{"compound": "V-Co compound VCo₂", "space_group": "P3̄m1, #164", "method": "PBEsol", "E_form [eV per atom]": 0.04}
{"compound": "BiSbBr", "space_group": "Cm, #8", "method": "LDA", "E_form [eV per atom]": -0.36}